LiMgCu12Al2 (Imm2) / r²SCAN / mean nearest-neighbour (NN) distance of lithium for a coordination number of 12 2.568 Å